First-principles data

amorphous InGaZnO₄ cooled from the melt at 270 K/ps, O atom (bonded to 2 Ga and 2 Zn; 2.70 Å from the defect) at an O vacancy (charge +2; the missing O was bonded to 1 In, 1 Ga and 2 Zn; nearest metals Ga at 2.2 Å, In at 2.4 Å, Zn at 2.7 Å, Zn at 2.9 Å and Ga at 3.3 Å)
functional: HSE06 on r²SCAN geometries
remark: such values missed their lab check; a learned potential made the glass
quadrupole coupling C_Q of ¹⁷O: 2.36 MHz